Simulation summary

Within GGA-PBE, BaAlGe in P$\bar{6}$m2 is found to have a DOS near E$_F$ (about ±0.4 eV) of 0.532 states/eV per atom. A B substitutional on C (next to 3 Mo and 3 Zr) in Zr$_3$MoC$_4$ in R$\bar{3}$m (6.25% B) was studied in LDA, where its DOS near E$_F$ (about ±0.4 eV) equals 0.272 states/eV per atom. Within LAK, Nb$_4$NiSn in P4/mcc is found to have a DOS near E$_F$ (about ±0.4 eV) of 0.819 states/eV per atom. Ta$_3$W$_3$C$_5$ in Cm was studied in LAK, where its DOS near E$_F$ (about ±0.4 eV) equals 0.334 states/eV per atom. Within GGA-PBE, the (11-20) surface of CrSe in P63/mmc (5.5 Å film) (remark: not the ground state) is found to have a DOS near E$_F$ (about ±0.4 eV) of 0.536 states/eV per atom, a spin polarization ratio near the Fermi energy of 29.92 % and a maximum site-projected spin moment of 4.029 μB. Within r²SCAN, a neutral Si-on-Sn antisite (next to 1 Si and 3 Sn) in Sn$_2$GeSi in R3m (28-atom cell) is found to have a DOS near E$_F$ (about ±0.4 eV) of 0.160 states/eV per atom. A Sc substitutional on Ta in HfTaNbC$_3$ in P3m1 (1 in 4) was studied in SCAN, where its DOS near E$_F$ (about ±0.4 eV) equals 0.242 states/eV per atom. Within revTPSS, Ni$_2$Pt$_2$GeSi$_3$ in Pm is found to have a DOS near E$_F$ (about ±0.4 eV) of 0.307 states/eV per atom. Within r2SCAN+rVV10, ScGeSbTe$_4$ in R3m is found to have a DOS near E$_F$ (about ±0.4 eV) of 0.123 states/eV per atom. A neutral vacant Se site (next to 3 Ta) in TaW$_2$SnSe$_3$S$_5$ in P3m1 (48-atom cell) was studied in LDA, where its DOS near E$_F$ (about ±0.4 eV) equals 0.261 states/eV per atom. Within GGA-PBE, a Bi substitutional on Ge (site 3 of 3) in SnSi$_5$C$_3$Ge$_3$ in P3m1 (1 in 9) is found to have a DOS near E$_F$ (about ±0.4 eV) of 0.150 states/eV per atom. Within r²SCAN, a B substitutional on N (site 3 of 3) in HfZr$_4$N$_5$ in R$\bar{3}$m (20% B) is found to have a DOS near E$_F$ (about ±0.4 eV) of 0.318 states/eV per atom.